With HISS, we obtain for gallium replacing silicon (Ga_Si) in a sheet of S2Si (dopant: Ga, 4.17%) a calculated maximum gap around the Fermi energy of 2.291 eV, a total magnetic moment per cell of 1 μB and a largest local spin magnetic moment μ_spin of 0.183 μB. With BEEF-vdW, we obtain for intermetallic ScIrGa2 (P21/m, #11) a N(E) within ~0.2 eV of EF of 0.601 states/eV per atom. Calculations on the (110) surface plane of intermetallic TaMn (Pm-3m, #221) (film 6.4 angstroms in thickness) with HISS yield a magnetization M of 0.64 μB/atom. Calculations on neutral interstitial sulfur (S_i) in Ga3In2P3S3 (Pm, #6) (pure-element reservoirs, 33-atom supercell) with r2SCAN+D4 yield an energy of formation of 0.62 eV. Calculations on WRu3Ge4 (R3) with SCAN yield a N(E) within ~0.4 eV of EF of 0.584 states/eV per atom. With r²SCAN, we obtain for a neutral bismuth-on-lanthanum antisite defect (Bi_La) (site 1 of 3) in La7Bi3N2 (lanthanum bismuth nitride) (I4/mmm, #139) (24 atoms/cell) a N(E) within ~0.4 eV of EF of 0.683 states/eV per atom. Calculations on a sheet of ordered InSe0.75S0.25 (Pm, #6) (1-layer) with r2SCAN+D3(BJ) yield an electron band mass of 0.21 mₑ. With HSE06, we obtain for a neutral S vacancy (site 4 of 5) in Zn8S5Te3 (Cm) (32-atom cell, from the pure elements) an energy of formation of 3.68 eV. Calculations on AgFeI4 (silver iron iodide) (I-4, #82) with GGA-PBEsol (remark: not the ground state) yield a lattice parameter a of 6.163 Å and a lattice constant c of 11.60 Å. With r2SCAN+rVV10, we obtain for the (100) surface plane of TlFeS2 (thallium iron sulfide) (C2/m, #12) (film 5.0 angstroms in thickness) a magnetization M of 0.75 μB/atom. With PET-OMat-S (machine-learned potential), we obtain for MgPbS2 (magnesium lead sulfide) (C2/m, #12) a bulk modulus B of 58 GPa. With r²SCAN, we obtain for tungsten replacing chromium (W_Cr) in CCrMoSi2Y2 (Cm, #8) (1 out of 4) a N(E) within ~0.4 eV of EF of 0.353 states/eV per atom. Calculations on the (11-20) surface plane of Hf2ZrNbN3 (hafnium zirconium niobium nitride) (R3m, #160) (film 6.3 angstroms in thickness) with r²SCAN yield a mean nearest-neighbour (NN) spacing of 2.100 Å, a height difference between the highest and lowest nuclei in the film of 5.025 Å and a smallest interatomic separation of 2.029 Å. With r²SCAN, we obtain for a (100) film of In8Se (indium selenide) (around 11 angstroms thick, outermost indium swapped out for iron) a calculated band gap of 0.00 eV. With GGA-PBEsol, we obtain for a neutral zirconium monovacancy (V_Zr) (site 1 of 2) in Cr2TiZr2N5 (chromium titanium zirconium nitride) (R3m, #160) (40 atoms/cell) (remark: not the ground state) an average outward relaxation of the first-neighbor shell around the defect of 0.053 Å and a largest atomic shift in the host crystal of 0.065 Å. With HSE06, we obtain for Zn substituting for Cu in KNaCuAs (P21/m) (1 in 8) a calculated maximum gap around the Fermi energy of 1.278 eV and a calculated HOMO-LUMO gap of 0.000 eV. Calculations on intermetallic ScPd6Sn2 (P-62m, #189) with v2-sregTM yield a N(E) within ~0.4 eV of EF of 0.312 states/eV per atom. Calculations on the (11-20) surface plane of AsP2Ta3 (P-6m2, #187) (film 9.9 angstroms in thickness) with r²SCAN yield a mean nearest-neighbour (NN) spacing of 2.503 Å, a height difference between the highest and lowest nuclei in the film of 9.096 Å and a smallest interatomic separation of 2.444 Å. With HSEsol, we obtain for the (001) surface plane of SrMgGe3 (strontium magnesium germanide) (Cmcm, #63) (film 6.1 angstroms in thickness) a calculated band gap of 0.00 eV. With r²SCAN, we obtain for SrMnP (strontium manganese phosphide) (P4/nmm, #129) a N(E) within ~0.4 eV of EF of 0.500 states/eV per atom, a spin polarization around the Fermi energy of -28.80 % and a largest local spin magnetic moment μ_spin of 1.983 μB. Calculations on intermetallic Pd2Au2Ag3 (C2/m, #12) with SCAN+rVV10 (remark: doubtful: it includes the strain energy of another functional's geometry) yield a formation enthalpy of -0.11 eV per atom. With HSE06, we obtain for a (001) film of intermetallic ZrTa8Nb2 (slab thickness of about 7 Å, indexed in the ordered cell, Ta atoms nearest the surface replaced with Hf) a N(E) within ~0.2 eV of EF of 0.874 states/eV per atom. With GGA-PBEsol, we obtain for a neutral Sr-on-Mg antisite in Sr6Mg2N (Fm-3m) (36-atom cell, from the pure elements) an energy of formation of 0.65 eV. Calculations on the (110) surface of GaGe2Bi (I-42d) (6.4 Å film) with TM (remark: doubtful: it includes the strain energy of another functional's geometry) yield a γ_surf of 0.63 J/m^2.